Computed values

HSE gives Co on Si's site in 4H-SiC (P63mc) (4H polytype, charge -2, spin 3/2, on the hexagonal site of Si, about C3v symmetry, nucleus: C with 4 Si at 1.87 to 1.90 Å, 4.77 Å from the atom with the most spin, mean of 9 alike) an isotropic ¹³C hyperfine coupling a of 2.34 MHz, an axial ¹³C hyperfine coupling b (A∥ = a + 2b) of 0.42 MHz, a net spin on the atom (in its Voronoi cell) of 0.008 electrons, a net s spin on the atom (in its PAW sphere) of 0.001 electrons and a net p spin on the atom (in its PAW sphere) of 0.004 electrons. r2SCAN+rVV10 gives EtOH adsorbed on amorphous Si2N2O with 1.7 NH2, 3.4 OH and 3.4 NH per nm² (coverage 0.85 per nm², intact) (remark: one small patch, and a learned potential made the glass; the surface is metastable, as it has a lower form) a shortest hydrogen bond (O-H···O, from the surface's H to the acceptor) of 1.68 Å, a largest change in O-H bond length on adsorption of 0.020 Å and a largest change in C-O bond length on adsorption of 0.011 Å.